Simulation summary

Q: What does r2SCAN meta-GGA give for CdCsLiO7P2 (Pmc21)?
A: The occupation n_5p per Cs atom is 6.0, the barycentre of the filled part of the Cs 5p band referenced to the valence band edge E_v is -5.82 eV, the occupation n_4d per Cd atom is 9.9, the barycentre of the filled part of the Cd 4d band referenced to the valence band edge E_v is -6.10 eV, the occupation n_3p per P atom is 1.1 and the barycentre of the filled part of the P 3p band referenced to the valence band edge E_v is -4.92 eV.

Task: estimate the r2SCAN meta-GGA result for Ca5In4Pd (P4/mmm).
Answer: occupation n_4d per Pd atom 9.7, palladium 4d band centre (filled states only, Fermi level at zero) -2.65 eV, occupation n_5s per In atom 1.6, indium 5s band centre (filled states only, Fermi level at zero) -5.29 eV, occupation n_5p per In atom 2.7 and indium 5p band centre (filled states only, Fermi level at zero) -1.59 eV